Simulation summary

CaBe2Ge2 [P4/nmm], neutral Ge vacancy (4-fold site), 30-atom cell, from the pure elements / optB88-vdW (remark: doubtful: it includes the strain energy of another functional's geometry) / defect formation enthalpy ΔHf: 0.71 eV
HfZr₂MoB₈ [No. 47], Vac_B× (site 1 of 2), 24-atom cell, from the pure elements / TPSS (remark: doubtful: it includes the strain energy of another functional's geometry) / defect formation enthalpy ΔHf: 1.82 eV
GST124, Vac_Sb× (site 2 of 2) in a sheet, 28-atom cell, from the pure elements / r2SCAN (remark: doubtful: it includes the strain energy of another functional's geometry) / defect formation enthalpy ΔHf: 1.53 eV
SnPtSSe₃ [No. 6], Pt_Se× (site 3 of 6), 24-atom cell, from the pure elements / LDA (remark: doubtful: it includes the strain energy of another functional's geometry) / defect formation enthalpy ΔHf: 1.18 eV
ZrSnTe₄ [No. 10], Te_Sn×, 24-atom cell, from the pure elements / LDA (remark: doubtful: it includes the strain energy of another functional's geometry) / defect formation enthalpy ΔHf: 0.57 eV
HfZrGe₂O₈ [No. 82], Vac_Ge× (site 2 of 2), 24-atom cell, from the pure elements / PET-OMat-S (machine-learned potential) / defect formation enthalpy ΔHf: 10.46 eV
ScGaAlN3 [Imm2], neutral Ga vacancy, 30-atom cell, from the pure elements / r2SCAN+rVV10 (remark: doubtful: it includes the strain energy of another functional's geometry) / defect formation enthalpy ΔHf: 5.67 eV
Si₂CGe [No. 25], Geᵢ×, 32-atom cell, from the pure elements / rev-vdW-DF2 (remark: doubtful: it includes the strain energy of another functional's geometry) / defect formation enthalpy ΔHf: 1.43 eV
SnGe₅ [No. 156], Hᵢ×, 24-atom cell, Ge-rich / r2SCAN (remark: doubtful: it includes the strain energy of another functional's geometry) / defect formation enthalpy ΔHf: 1.25 eV
In₂AlPAs₂ [No. 8], P_As× (next to 2 Al and 2 In), 36-atom cell, from the pure elements / MACE-MPA-0 (machine-learned potential) / defect formation enthalpy ΔHf: -0.05 eV
WMoSSe3 [P3m1], neutral S vacancy, 24-atom cell, from the pure elements / LDA (remark: doubtful: it includes the strain energy of another functional's geometry) / defect formation enthalpy ΔHf: 4.16 eV
cadmium oxide [No. 225], Vac_O×, 32-atom cell, O-rich / PBEsol+D3 / defect formation enthalpy ΔHf: 3.08 eV
chromium thiophosphate [No. 12], P_Cr×, 36-atom cell, from the pure elements / LDA (remark: doubtful: it includes the strain energy of another functional's geometry) / defect formation enthalpy ΔHf: 1.97 eV
ZrTiNbN3 [I4mm], neutral N vacancy (next to 4 Nb, 1 Ti and 1 Zr), under -1% of biaxial strain in the (001) plane, 30-atom cell, from the pure elements / PBE / defect formation enthalpy ΔHf: 1.76 eV
Na₃Li₃Cl₄I₂ [No. 10], Vac_Cl× (site 2 of 2), 24-atom cell, from the pure elements / PBEsol / defect formation enthalpy ΔHf: 4.43 eV
SnGeSi₄ [No. 4], Vac_Si× (next to 2 Ge and 2 Sn), 24-atom cell, from the pure elements / LDA (remark: doubtful: it relaxed to a cell whose proportions differ from the given one's by over 8%) / defect formation enthalpy ΔHf: 1.82 eV
Cd3HgS4 [P3m1], neutral Cd vacancy (site 2 of 3), 32-atom cell, from the pure elements / MACE-MPA-0 (machine-learned potential) / defect formation enthalpy ΔHf: 2.98 eV
15R-silicon carbide, Vac_Si× (site 2 of 5), 70-atom cell, Si-rich / SevenNet-l3i5 (machine-learned potential) / defect formation enthalpy ΔHf: 6.32 eV
gamma-gallium selenide, Vac_Ga× (site 1 of 2), 28-atom cell, Ga-rich / vdW-DF-C09 (remark: doubtful: it includes the strain energy of another functional's geometry) / defect formation enthalpy ΔHf: 2.42 eV
Cd2SeTe [P3m1], neutral Se-on-Te antisite, 36-atom cell, from the pure elements / LDA / defect formation enthalpy ΔHf: -0.36 eV
MgSnO2 [P21/m], neutral O vacancy (next to 4 Sn), 32-atom cell, from the pure elements / PBE+D3(BJ) / defect formation enthalpy ΔHf: 4.14 eV
yttrium orthoaluminate [No. 155], Vac_Al×, 40-atom cell, from the pure elements / r2SCAN / defect formation enthalpy ΔHf: 9.92 eV
spinel MgRh2O4 [Fd-3m], neutral Mg vacancy, 28-atom cell, from the pure elements / vdW-DF-C09 (remark: doubtful: it includes the strain energy of another functional's geometry) / defect formation enthalpy ΔHf: 5.08 eV
graphite (C) [P63/mmc], neutral C vacancy (site 2 of 2), 36-atom cell, from the pure elements / MACE-MPA-0 (machine-learned potential) (remark: doubtful: it includes the strain energy of another functional's geometry) / defect formation enthalpy ΔHf: 7.16 eV